First-principles data

compound, space group, functional, volume [Å^3/atom]
Ag3SeF2, Immm, r2SCAN+SOC, 16.8
Ti3NbPt2, "P4/mmm, tetragonal", r²SCAN, 16.1